First-principles data

compound & space group & system & theory & remark & mean density of states in a window of roughly ±0.4 eV centred on E$_F$ [states/eV per atom] \\
\hline
Zr$_2$Y$_3$N$_4$ & #164 & neutral zirconium on the yttrium site (Zr$_\text{Y}$) (6-fold site), 36-atom cell & HSE06 hybrid DFT & - & 0.300 \\
PtSn$_2$TiSe$_8$ & #10 & neutral selenium on the tin site (Se$_\text{Sn}$) (site 2 of 2), 24-atom cell & rev-vdW-DF2 & - & 0.239 \\
Ni$_2$VSi$_3$ & #160 & germanium substituting for silicon (Ge$_\text{Si}$) (site 2 of 3), 1 in 12 & DFT-LDA & - & 0.524 \\
AuTa$_2$ & #2 & - & DFT (PBEsol) & doubtful: it relaxed to a cell whose proportions differ from the given one's by over 8% & 0.793 \\
Al$_2$Au$_5$ & #2 & - & rMS-RPBEl & - & 0.279 \\
Pt4NiCuAl9 & P1 & - & r2SCAN-L & - & 0.469 \\
Ga$_7$MgSr$_2$ & #115 & neutral gallium vacancy defect (Vac$_\text{Ga}$) (site 4 of 5), 30-atom cell & r2SCAN meta-GGA & - & 0.302 \\
Sn$_3$Si$_2$ & #74 & neutral silicon vacancy defect (Vac$_\text{Si}$) (site 1 of 2), 30-atom cell & r2SCAN meta-GGA & doubtful: a label or description may not fit the structure that was computed & 0.206 \\